Calculated properties

HSE06 on r2SCAN geometries gives an O atom (neighbours Ga at 1.83 Å (which has 4 O), Zn at 1.87 Å (3 O), In at 2.16 Å (4 O); 2.63 Å from the defect) at an O vacancy holding two H (charge +1; as H2; the missing O was bonded to 1 In, 1 Ga and 1 Zn; nearest metals In at 2.1 Å, Zn at 2.4 Å, Zn at 2.9 Å, Ga at 3.0 Å and Ga at 3.2 Å) in non-crystalline InGaZnO4 formed by cooling at 3 kelvin per picosecond (remark: a learned potential made the glass; it may ionize in a larger cell; this form is never the stable one in HSE06) a s-projected atomic spin population (PAW sphere) of 0.012 electrons and a p-electron spin moment of the atom within its PAW sphere of 0.038 electrons.